According to harmonic transition-state theory on rev-vdW-DF2, the dissociation of adsorbed HCHO into adsorbed CH2 and O on CO-precovered Ru(0001) (9.8 CO per nm²) (supercell area of 1.02 nm²) (remark: this method missed its lab check on clean surfaces' barriers) has a log10 of the forward rate coefficient in s⁻¹ at 200 °C of 1.8, a log10 of the forward rate coefficient in s⁻¹ at 300 °C of 3.6, a log10 of the forward rate coefficient in s⁻¹ at 400 °C of 4.9 and a log10 of the backward rate constant in site⁻¹ s⁻¹ at 300 °C and unit coverages of -3.1.

According to harmonic transition-state theory on rev-vdW-DF2, breakdown of CH3C already adsorbed on Al-terminated Ni2Al3(10-11) into CH3* and adsorbed C (remark: this method missed its lab check on barriers) has a log10 of the forward rate coefficient in s⁻¹ at 200 °C of -4.6, a log10 of the forward rate coefficient in s⁻¹ at 300 °C of -1.5, a log10 of the forward rate coefficient in s⁻¹ at 400 °C of 0.7 and a log10 of the backward rate constant in site⁻¹ s⁻¹ at 300 °C and unit coverages of -2.5.

At the harmonic transition-state theory on RPBE//rev-vdW-DF2 level, Al(CH2CHCH2)(C2H5)* dissociation to Al(C2H5)* + CH2CHCH2* on NiAl(100)-Al shows a log10 of the forward rate coefficient in s⁻¹ at 200 °C of 11.5, a log10 of the forward rate coefficient in s⁻¹ at 300 °C of 11.7, a log10 of the forward rate coefficient in s⁻¹ at 400 °C of 11.8 and a log10 of the backward rate constant in site⁻¹ s⁻¹ at 300 °C and unit coverages of 3.6.

According to harmonic transition-state theory on optB88-vdW//rev-vdW-DF2, the dissociation of adsorbed CHCHCHCHCHCH into adsorbed CHCHCHCHCHC and H on Pt(111) (remark: the same calculation in rev-vdW-DF2 missed its lab check on barriers) has a log10 of the forward rate coefficient in s⁻¹ at 200 °C of 5.8, a log10 of the forward rate coefficient in s⁻¹ at 300 °C of 7.1, a log10 of the forward rate coefficient in s⁻¹ at 400 °C of 8.0 and a log10 of the backward rate constant in site⁻¹ s⁻¹ at 300 °C and unit coverages of 5.7.

At the harmonic transition-state theory on rev-vdW-DF2 level, the reaction CH3CH(CH3)OH* → CH3CH(CH3)O* + H* on Mo(110) precovered with 8.0 Cl per nm² (1.12 nm² cell) (remark: this method missed its lab check on clean surfaces' barriers; the layer rearranges into a higher form than its reference, and a lower one may exist; may be too fast, as any rise to the separated fragments isn't counted) shows a log10 of the forward rate coefficient in s⁻¹ at 200 °C of 7.4, a log10 of the forward rate coefficient in s⁻¹ at 300 °C of 8.4 and a log10 of the forward rate coefficient in s⁻¹ at 400 °C of 9.1.

At the harmonic transition-state theory on rev-vdW-DF2 level, Si(CH3)3(OC(CH3)(CHC(CH3)(O)))* → Si(CH3)2(OC(CH3)(CHC(CH3)(O)))* + CH3* on the Co(0001) surface (remark: this method missed its lab check on barriers; DFT didn't follow the whole path) shows a log10 of the forward rate coefficient in s⁻¹ at 200 °C of -0.2, a log10 of the forward rate coefficient in s⁻¹ at 300 °C of 1.9, a log10 of the forward rate coefficient in s⁻¹ at 400 °C of 3.4, a log10 of the backward rate constant in site⁻¹ s⁻¹ at 300 °C and unit coverages of 0.0 and a log10 of the fraction of gas-phase collisions with the surface that lead to reaction at 300 °C of -2.0.

At the harmonic transition-state theory on rev-vdW-DF2 level, the Zr(C2H5)Br3* → Zr(C2H4)Br3* + H* step on Al-terminated D0₂₃-ZrAl3(110) (remark: this method missed its lab check on barriers; the barrier may be too low, as DFT didn't follow the whole path) shows a log10 of the forward rate coefficient in s⁻¹ at 200 °C of 6.5, a log10 of the forward rate coefficient in s⁻¹ at 300 °C of 7.7, a log10 of the forward rate coefficient in s⁻¹ at 400 °C of 8.5 and a log10 of the backward rate constant in site⁻¹ s⁻¹ at 300 °C and unit coverages of 6.6.

At the harmonic transition-state theory on rev-vdW-DF2 level, the reaction SiI2OC(CH3)(CHC(CH3)(O))* → SiIOC(CH3)(CHC(CH3)(O))* + I* on Co/Si-terminated CoSi2(110) (remark: this method missed its lab check on barriers) shows a log10 of the forward rate coefficient in s⁻¹ at 200 °C of 11.8, a log10 of the forward rate coefficient in s⁻¹ at 300 °C of 11.9, a log10 of the forward rate coefficient in s⁻¹ at 400 °C of 12.0 and a log10 of the backward rate constant in site⁻¹ s⁻¹ at 300 °C and unit coverages of 9.5.

At the harmonic transition-state theory on RPBE//rev-vdW-DF2 level, *CH3 + *O → *CH2 + *OH on Ir(100) (remark: a lower minimum lies just before the saddle) shows a log₁₀(k1/s⁻¹), forward step, per site with θ = 1 for each adsorbed reactant, T = 200 °C of 4.7, a log₁₀(k1/s⁻¹), forward step, per site with θ = 1 for each adsorbed reactant, T = 300 °C of 6.2 and a log₁₀(k1/s⁻¹), forward step, per site with θ = 1 for each adsorbed reactant, T = 400 °C of 7.2.

According to harmonic transition-state theory on RPBE//rev-vdW-DF2, decomposition of SiH3CH3* to CH3* + SiH3* on t-MoSi2(112) with Si termination and a precoverage of 16.9 F/nm² (supercell area of 1.24 nm²) (remark: the surface itself rearranges; the layer has a lower arrangement that the search missed; the layer rearranges into a higher form than its reference, and a lower one may exist; may include a further rebuilding of the surface; the reactant is unbound in this method, so this means little) has a log10 of the forward rate coefficient in s⁻¹ at 200 °C of -36.9, a log10 of the forward rate coefficient in s⁻¹ at 300 °C of -28.7 and a log10 of the forward rate coefficient in s⁻¹ at 400 °C of -22.9.

According to harmonic transition-state theory on RPBE//rev-vdW-DF2, the reaction TiCpCl3* → TiCpCl2* + Cl* on Si-terminated C54-TiSi2(111) precovered with 3.3 (Cp) per nm² (supercell area of 1.82 nm²) (remark: only an estimate, as no saddle converged; may be too fast, as any rise to the separated fragments isn't counted; the reactant is unbound in this method, so this means little) has a log10 of the forward rate coefficient in s⁻¹ at 200 °C of 7.5, a log10 of the forward rate coefficient in s⁻¹ at 300 °C of 8.5 and a log10 of the forward rate coefficient in s⁻¹ at 400 °C of 9.2.

At the harmonic transition-state theory on r²SCAN+rVV10//rev-vdW-DF2 level, CH4(ads) → CH3(ads) + H(ads) over CH3-precovered (5.2 per nm²) Ni/Si-terminated NiSi(111) (supercell area of 1.16 nm²) (remark: the same calculation in rev-vdW-DF2 missed its lab check on clean surfaces' barriers) shows a log10 of the forward rate coefficient in s⁻¹ at 200 °C of -6.3, a log10 of the forward rate coefficient in s⁻¹ at 300 °C of -3.4, a log10 of the forward rate coefficient in s⁻¹ at 400 °C of -1.3, a log10 of the backward rate constant in site⁻¹ s⁻¹ at 300 °C and unit coverages of 5.8 and a decadic logarithm of the reactive sticking coefficient at 300 °C in the absence of blocking by the layer of -15.0.